Calculated properties

Within HSE06-D3(BJ)//r²SCAN+rVV10, the etch step (*N)2SiF2 + ClF3(g) → (*N)SiF3 + *N(ClF2) (ClF3 breaking the Si-N back bond; once the site has reacted with 1 HF) on amorphous Si3N4 with F and NH surface densities of 4.3 and 4.3 nm⁻², respectively (at the Si that starts bonded to F at 1.58, F at 1.58, N at 1.72 and N at 1.74 Å, whose 1.72 Å bond breaks, 1.16 nm² cell) (remark: r2SCAN+rVV10 missed its lab check on barriers; a lower path may exist; its edge-sharing tetrahedra may be unusually reactive; its electronic state is in doubt; one patch of a glass that a learned potential made; one site of one small amorphous model; the surface is metastable, as it has a lower form) is found to have an activation barrier (from the adsorbed state) of 1.39 eV, a transition-state energy (relative to the separated reactants) of 0.99 eV, a reverse barrier of 3.01 eV and an overall barrier (largest rise from any state to a later one) of 1.39 eV. Within optB88-vdW//rev-vdW-DF2, Mo((CH3)3CN)2(N(CH3)2)2 adsorbed on Mo(110) precovered with 5.7 CH3 per nm² (1.75 nm² cell) (remark: the same calculation in rev-vdW-DF2 missed its lab check on clean surfaces; it binds differently on the clean surface) is found to have a change in adsorption energy from the clean surface (positive if weaker) of 3.56 eV. Within HSE06 on r²SCAN geometries, substitutional Ti on the Ga site at the As core of the Lomer edge dislocation in GaAs (F-43m) (Burgers vector 1/2⟨110⟩, line along ⟨110⟩, glide plane (001), core structure: 5/7 ring, one defect per 16.0 Å of line) (remark: the same calculation in r2SCAN missed its lab check in Si; may be much too strong, as the cell's other dislocations add to the shear; includes the potential of a charged line, which depends on the cell; the crystal between the cell's cores is strongly sheared) is found to have a binding energy to the dislocation (positive if they attract, Fermi level 0.28 eV above the valence band) of 0.47 eV and a binding energy to the dislocation (positive if they attract, Fermi level 0.69 eV above the valence band) of 0.83 eV. The band of the antisymmetric deformation of CH3 bonded to C (2 modes per cell) at the reacting site after the step O-SiMe3* + ZnEt2 → O-ZnEt* + SiMe3Et (earlier: SiMe3(NMe2) binds at O-H and loses NMe2 as HNMe2) on (101)-oriented alpha-cristobalite SiO2 with 4.9 Q3 Si-OH surface sites per nm² (1.6 nm² cell) was studied in rev-vdW-DF2 (remark: such values missed their lab check in r2SCAN+rVV10; the product may have lower forms), where its harmonic wavenumber (intensity-weighted mean) equals 1447 cm-1. an O-vacancy center near the interface of a nitrided SiO2 gate dielectric on polar-oriented 4H-SiC (2.3 Å into the amorphous SiO2 from interface 1, the Si face, (0001), of 4H-SiC against nitrided SiO2, total charge +1, reaction: Si-H-Si → Si-Si + H on a nearby anion) was studied in r²SCAN (remark: one path at one site in one model; a higher saddle may be missing; not checked against measurements), where its forward barrier equals 2.82 eV. Within ωB97M-V/SMD//B3LYP-D4 with no outer waters, the aqueous conversion of [Bi(C6H5O2)(H2O)6]²⁺ (distorted pentagonal bipyramidal, singlet, ligand bound by 1 phenolic O, protonated at phenolic O) to [Bi(C6H5O2)(H2O)4]²⁺ (pentagonal pyramidal, singlet, ligand bound by 1 phenolic O and 1 phenolic OH, protonated at coordinated phenolic O) (balanced by liquid water; ligand, in any protonation state: catecholate) (remark: not checked against measurements) is found to have a standard Gibbs energy change at 25 °C of -14.1 kJ/mol. an orthorhombic (Pca2_1) Hf0.5Zr0.5O2(001) ferroelectric capacitor with O-terminated RuO2(100) electrodes at zero bias (8 cation planes thick, ordered alloy, rutile RuO2 strained to fit the film, abrupt single-domain model, polarization counted from cubic fluorite, with 1/2 O added for each outermost cation at its top interface, at the bottom electrode) was studied in LDA on r²SCAN+rVV10 geometries (remark: the same calculation in r2SCAN+rVV10 missed its lab check; sensitive to spin; includes any change in the interface's bonding), where its change in the electron barrier on polarization switching (pointing away from the electrode minus toward it) equals 1.27 eV. An O atom (neighbours In at 2.04 Å (which has 4 O), In at 2.10 Å (5 O), In at 2.34 Å (5 O), In at 2.47 Å (6 O); 2.39 Å from the defect) at an O vacancy (charge +2; the missing O was bonded to 3 In and 1 Zn; nearest metals In at 2.3 Å, In at 2.3 Å, In at 2.6 Å, Zn at 2.7 Å and In at 3.3 Å) in a-In-Zn-O (cation ratio In:Zn = 2:1) (1 eV broadening, energy scale calibrated to ZnO's measured peak) was studied in r²SCAN with a full core hole (remark: such values missed their lab check; a learned potential made the glass; includes a lasting rearrangement of the glass), where its onset of the O K-edge absorption (where the cross-section reaches 0.25 Mb) equals 531.46 eV, its centroid of the O K-edge absorption (over 528 to 548 eV) equals 538.23 eV, its peak energy of the O K-edge absorption (1st of 3 peaks) equals 533.4 eV, its peak energy of the O K-edge absorption (2nd of 3 peaks) equals 536.8 eV and its peak energy of the O K-edge absorption (3rd of 3 peaks) equals 547.2 eV. Within r²SCAN with a full core hole, an O atom (neighbours Ga at 1.85 Å (which has 4 O), Ga at 1.91 Å (5 O), Ga at 1.96 Å (5 O); 2.31 Å from the defect) at an O vacancy (charge +2; the missing O was bonded to 4 Ga; nearest metals Ga at 2.1 Å, Ga at 2.2 Å, Ga at 2.3 Å, Ga at 2.5 Å and Ga at 3.4 Å) in amorphous Ga2O3 (1 eV broadening, energy scale calibrated to ZnO's measured peak) (remark: such values missed their lab check; a learned potential made the glass) is found to have an onset of the O K-edge absorption (where the cross-section reaches 0.25 Mb) of 532.62 eV, a centroid of the O K-edge absorption (over 528 to 548 eV) of 538.87 eV, a peak energy of the O K-edge absorption (1st of 4 peaks) of 533.8 eV, a peak energy of the O K-edge absorption (2nd of 4 peaks) of 535.4 eV, a peak energy of the O K-edge absorption (3rd of 4 peaks) of 537.3 eV and a peak energy of the O K-edge absorption (4th of 4 peaks) of 541.7 eV. Within PBE0-D3(BJ)/SMD//B3LYP-D4, the Si–N bond-breaking reaction of Si(NH2)F2-N(SiH3)2 (a cluster representing silicon nitride) with HF and H3PO4 in water (3 further explicit waters, etchant at 1 mol/L, its parts already together, associative path) (remark: this method missed its lab check; a structure keeps a stray imaginary mode) is found to have a Gibbs energy of the second intermediate relative to the separated reactants (adduct, 25 °C) of -38.0 kJ/mol. Within r²SCAN+rVV10, free-standing wz-AlN(0001) (bulk space group P6_3mc, thickness of 6 cation layers) (2×2 cell, with 2 × (OH⁻ added on the positive face and H⁺ added on the negative face) per 33 Å² cell) (remark: not checked against measurements; unsure, as the film's gap is nearly or fully closed in r2SCAN+rVV10; includes the effect of the field from its faces' net charge; the bare film is only metastable) is found to have an energy change from the bare film (per pair of charges put on the faces, taking up H2O, negative if favorable) of -6.142 eV. A Ga atom (bonded to 4 O; 3.86 Å from the defect) at an O vacancy holding one H (charge -1; as H on metal; the missing O was bonded to 1 In and 2 Ga; nearest metals In at 1.8 Å, Ga at 1.8 Å, Ga at 2.4 Å, Zn at 2.8 Å and In at 2.9 Å) in amorphous 2:3:1 indium-gallium-zinc oxide was studied in LAK on r²SCAN geometries (remark: such values missed their lab check; a learned potential made the glass; metals trap two of the electrons, and in HSE06 such forms are almost never as stable as charge +1), where its quadrupole coupling C_Q of ⁷¹Ga equals 13.3 MHz. Within HISS, Fe at an interstitial site (Fe_i) in GaN (net spin 5 μB at charge +3 and 4 μB at charge +2) is found to have a mass-weighted displacement ΔQ between the charge states (+3/+2) of 1.36 amu^½ Å and a largest displacement of an atom between the charge states (+3/+2) of 0.09 Å. Within r²SCAN, an In atom (bonded to 5 O; 2.76 Å from the defect) at interstitial H (charge +1; as a hydroxyl; nearest metals In at 2.7 Å, In at 2.8 Å, Zn at 2.8 Å, Zn at 2.8 Å and Ga at 3.1 Å) in amorphous 2:1:3 indium-gallium-zinc oxide (remark: such values missed their lab check, which had only other elements; a learned potential made the glass; includes a lasting rearrangement of the glass) is found to have a quadrupole coupling C_Q of ¹¹⁵In of -163 MHz and a field-gradient asymmetry η of 0.83. Within RPBE//r²SCAN+rVV10, initially bare rutile SnO2(110), after adsorbing 14.0 H per nm² (1.29 nm² cell) (remark: a rebuilt layer, which a real surface needn't reach; electrons probably enter the slab's conduction band, so it's sensitive to the cell and method; sensitive to the slab's thickness) is found to have a shift of the vacuum level from the unmodified surface (against the potential deep in the slab) of -1.96 eV. Within r²SCAN+rVV10, non-polar orthorhombic (Pbcn) HfO2 with N on 1.56% of the anion sites and F on 1.56% of the anion sites (stress-free, Hf32O62NF cell) is found to have a mean Bader charge of Hf of 2.73 e, a mean Bader charge of O of -1.37 e, a mean Bader charge of N of -1.71 e and a mean Bader charge of F of -0.83 e.